First-principles data

Within r2SCAN+rVV10, monoclinic CsBeCl3 (C2/m, monoclinic) is found to have a bulk modulus of 16 GPa.
Within r2SCAN+U, orthorhombic Ba4CoTaO8 (Cmmm, orthorhombic) is found to have a bulk modulus of 101 GPa.
Within r2SCAN+U, monoclinic LiCoAsO4 (P2_1/m, monoclinic) is found to have a volume of 10.6 Å³/atom.
Within r2SCAN+rVV10, Tl3Sr2PaS6 (C2/m) is found to have a volume of 28.0 Å³/atom.